Computed values

| Crystal | Case | Functional | Remark | Emission width at 0 K (hole capture at charge +2) [eV] |
|---|---|---|---|---|
| baddeleyite-type HfO2 | H_i–W_Hf pair, total magnetization (μB): 0 for q = +3, 1 for q = +2 | HSE06 | the pair isn't bound at some charges; the host also self-traps holes; such values missed their lab check | 0.53 |